Compound & Case & Functional & Remark & Interatomic distance of the Cl-Al bond (adsorbate to substrate) [angstrom] & Vertical distance above the highest heavy atom of the adsorbate-free surface [angstrom] \\
\hline
bare Al(111) & Cl atom (bonded to Al of the surface) of the adsorbed product of the step AlCl3 → AlCl2* + Cl*, coverage 0.91 per nm² & r2SCAN+rVV10 & the product may have lower forms & 2.19 & 2.5 \\